Calculated properties

gaseous IrMe(CO), name: carbonyl(methyl)iridium / r2SCAN-D4//ωB97X-D3(BJ) (remark: not checked against measurements) / VIE: 8.04 eV / adiabatic ionization energy: 8.04 eV / electron affinity (vertical): 0.88 eV / vertical photodetachment energy of the anion: 2.65 eV
gaseous SeO3, name: selenium trioxide / ωB97M-V//ωB97X-D3(BJ) / VIE: 13.02 eV / adiabatic electron affinity Eea: 3.36 eV
gaseous GeMe3(CH2tBu), name: trimethyl(neopentyl)germane / r2SCAN-D4//ωB97X-D3(BJ) (remark: not checked against measurements) / VIE: 9.00 eV / adiabatic ionization energy: 8.16 eV
gaseous GaCl(AsH3), name: (arsine)chlorogallium / PBE0-D3(BJ)//ωB97X-D3(BJ) (remark: not checked against measurements) / VIE: 8.98 eV / adiabatic ionization energy: 8.26 eV / electron affinity (vertical): 0.19 eV / adiabatic electron affinity Eea: 0.33 eV / vertical photodetachment energy of the anion: 0.46 eV
gaseous SnCl2(py), name: dichloro(pyridine)tin / B2GP-PLYP-D3(BJ)//ωB97X-D3(BJ) (remark: not checked against measurements) / VIE: 8.77 eV / adiabatic ionization energy: 8.21 eV / electron affinity (vertical): 0.40 eV / adiabatic electron affinity Eea: 0.90 eV / vertical photodetachment energy of the anion: 1.22 eV
gaseous BMe3, name: trimethylborane / ωB97M-V//ωB97X-D3(BJ) / VIE: 10.82 eV / adiabatic ionization energy: 9.79 eV
gaseous ZrF2(OH)2, name: difluorodihydroxozirconium / PBE0-D3(BJ)//ωB97X-D3(BJ) (remark: not checked against measurements) / VIE: 11.79 eV / adiabatic ionization energy: 11.14 eV
gaseous Ir(acac)3, name: tris(acetylacetonato)iridium / PBE0-D3(BJ)//ωB97X-D3(BJ) (remark: not checked against measurements) / VIE: 6.68 eV / adiabatic ionization energy: 6.51 eV
gaseous POBr3, name: tribromooxophosphorus / CCSD(T)//ωB97X-D3(BJ) (remark: not checked against measurements) / VIE: 11.11 eV / adiabatic ionization energy: 10.67 eV / electron affinity (vertical): 0.89 eV / adiabatic electron affinity Eea: 2.20 eV / vertical photodetachment energy of the anion: 3.25 eV
gaseous TaO2, name: tantalum dioxide / ωB97M-V//ωB97X-D3(BJ) (remark: not checked against measurements) / VIE: 8.69 eV / adiabatic ionization energy: 8.60 eV / electron affinity (vertical): 2.27 eV / adiabatic electron affinity Eea: 2.30 eV / vertical photodetachment energy of the anion: 2.38 eV
gaseous Sn(NEtMe)4, name: tetrakis(ethylmethylamido)tin / r2SCAN-D4//ωB97X-D3(BJ) (remark: not checked against measurements) / VIE: 6.63 eV / adiabatic ionization energy: 6.62 eV / adiabatic electron affinity Eea: 0.62 eV / vertical photodetachment energy of the anion: 1.65 eV
gaseous [TaCl5]2, name: tantalum pentachloride dimer / PBE0-D3(BJ)//ωB97X-D3(BJ) (remark: not checked against measurements) / VIE: 10.47 eV / adiabatic ionization energy: 9.65 eV / electron affinity (vertical): 2.87 eV / adiabatic electron affinity Eea: 3.08 eV / vertical photodetachment energy of the anion: 3.43 eV
gaseous PtOBr, name: bromooxoplatinum / r2SCAN-D4//ωB97X-D3(BJ) (remark: not checked against measurements; a ground state's spin is unsure) / VIE: 10.10 eV / adiabatic ionization energy: 10.08 eV / electron affinity (vertical): 2.76 eV / adiabatic electron affinity Eea: 3.38 eV
gaseous SrF2, name: strontium difluoride / B2GP-PLYP-D3(BJ)//ωB97X-D3(BJ) (remark: not checked against measurements) / VIE: 11.42 eV / adiabatic ionization energy: 10.58 eV / electron affinity (vertical): 0.67 eV / adiabatic electron affinity Eea: 0.74 eV / vertical photodetachment energy of the anion: 0.87 eV
gaseous GaH2(NMe3), name: dihydrido(trimethylamine)gallium / r2SCAN-D4//ωB97X-D3(BJ) (remark: not checked against measurements) / VIE: 6.46 eV / adiabatic ionization energy: 5.44 eV / adiabatic electron affinity Eea: 0.44 eV / vertical photodetachment energy of the anion: 0.95 eV
gaseous RhCl4, name: rhodium tetrachloride / ωB97M-V//ωB97X-D3(BJ) (remark: not checked against measurements; spin-contaminated) / VIE: 10.42 eV